crystal & case & functional & remark & result \\
\hline
saddle-point configuration for an inward F hop at the Sc-terminated ScSi(010) surface & axes c < a < b, the most weakly bound atom of an adsorbed layer of 5.2 F atoms/nm² (3 per cell), with the others left on the surface, between its most stable site on the surface and that up to 2.15 Å deep & rev-vdW-DF2 & the saddle leads to a state with another adatom moved & perpendicular height of fluorine measured from the outermost atoms of the clean surface -0.70 angstrom; shortest d(F–Sc) 1.93 angstrom; shortest distance from this fluorine atom to another fluorine atom of the layer 3.82 angstrom; AIM atomic charge q_F -0.85 e \\
Si/Ti-terminated TiSi(210) with F in a subsurface interstitial position & axes b < c < a, the most weakly bound atom of an adsorbed layer of 5.1 F atoms/nm² (5 per cell), with the others left on the surface, most stable site 2.15 to 4.3 Å deep & rev-vdW-DF2 & - & perpendicular height of fluorine measured from the outermost atoms of the clean surface -3.38 angstrom; shortest d(F–Ti) 2.04 angstrom; shortest d(F–Si) 2.11 angstrom; shortest distance from this fluorine atom to another fluorine atom of the layer 5.95 angstrom; AIM atomic charge q_F -0.90 e \\